Computed values

rhombohedral MnCu₂BaO₆ (R3̄), neutral vacant O site (Va_O), O-rich limit / r2SCAN+U / E_f: 2.1 eV
trigonal NiSrTeO₆ (P312), neutral vacant O site (Va_O), O-rich limit / r2SCAN+U / E_f: 1.7 eV
tetragonal CoKO₂ (P4/nmm), neutral vacant O site (Va_O), O-rich limit / r2SCAN+U / E_f: 3.3 eV
reidite (ZrSiO₄), neutral vacant Si site (Va_Si), Si-rich limit / DFT-r2SCAN / E_f: 13.9 eV